First-principles data

[PBE] AlO2Pb [P6_3/mmc]: density of states within about 0.2 eV of the Fermi level = 0.261 states/eV per atom
[PBE] C2Cr3N [P-62m] (remark: doubtful): density of states within about 0.2 eV of the Fermi level = 0.405 states/eV per atom
[BLYP] CGeSi6 [Cm]: density of states within about 0.2 eV of the Fermi level = 0.027 states/eV per atom
[PBEsol] palladium: density of states within about 0.2 eV of the Fermi level = 2.132 states/eV per atom, mean Fermi velocity = 2.935 10⁵ m/s, shear modulus (Hill average) = 54.93 GPa, Young's modulus (Hill average) = 151.3 GPa, elastic constant C11 = 247.6 GPa, elastic constant C12 = 184.4 GPa [lab value: shear modulus 44.1 GPa (polycrystal, 293 K), Young's modulus 112 GPa (fcc, 298 K), C11 227 GPa (single crystal), C12 173 GPa (fcc)]
[vdW-DF-C09] Cl2N2NbW [Cm], ε_biax = +2.4% in the (100) plane, all other strains zero: density of states within about 0.2 eV of the Fermi level = 0.285 states/eV per atom, energy relative to the unstrained cell = 19.64 meV/atom, mean in-plane stress, positive in tension = 8.434 GPa
[vdW-DF-cx] Ni6Si2Ge [P-6], on the lattice of Pd6Si2Ge: density of states within about 0.2 eV of the Fermi level = 0.380 states/eV per atom
[PBEsol] Cd2MnRh [Fm-3m]: density of states within about 0.2 eV of the Fermi level = 0.658 states/eV per atom, mean Fermi velocity = 4.604 10⁵ m/s, spin polarisation near the Fermi level = -27.54 %, largest spin moment on one atom = 3.804 μB
[r2SCAN] CoFeNiPt [P2/m]: density of states within about 0.2 eV of the Fermi level = 0.584 states/eV per atom, mean Fermi velocity = 4.254 10⁵ m/s, spin polarisation near the Fermi level = -46.47 %, largest spin moment on one atom = 3.107 μB
[PBEsol] BSi2Ti6 [P-62m], biaxial ε_∥ = +0.8%, (0001) plane: density of states within about 0.2 eV of the Fermi level = 0.641 states/eV per atom, energy relative to the unstrained cell = 1.662 meV/atom, mean in-plane stress, positive in tension = 2.390 GPa
[TPSS] rock-salt ZrN [Fm-3m], at 4 GPa: density of states within about 0.2 eV of the Fermi level = 0.330 states/eV per atom, mean Fermi velocity = 10.27 10⁵ m/s
[PBE] thallium monoselenide [P6_3/mmc]: density of states within about 0.2 eV of the Fermi level = 0.543 states/eV per atom, mean Fermi velocity = 5.391 10⁵ m/s
[PBE] SrMnSi2 [I4/mmm], at 4 GPa (remark: doubtful): density of states within about 0.2 eV of the Fermi level = 0.661 states/eV per atom